fluorinated monoclinic HfO2(-111), with 18.3 F per nm², reaction Hf(Me2amd)* + F* + H(Me2amd)(g) → Hf(Me2amd)2* + HF(g) (Me2amd = N,N'-dimethylacetamidinate) at a top Hf atom (originally bonded to 6 F; already out on the surface, 6.3 Å from its lattice site), in a rebuilt form of the surface, 1.31 nm² cell | HSE06-D3(BJ)//r2SCAN+rVV10 (remark: not checked against measurements; includes a rearrangement of the surface; the surface has many rebuilt forms, and lower ones may exist; the surface is metastable, as it has a lower form) | ligand-uptake reaction energy: -0.84 eV